Simulation summary

r2SCAN predicts that Mg at the (20-21)[1-210] symmetric tilt grain boundary in hcp Ru (1.39 solutes per nm² of boundary) (remark: this method missed its lab check) has a segregation energy from its most stable site in bulk Ru (negative if bound) (most stable site) of -0.99 eV.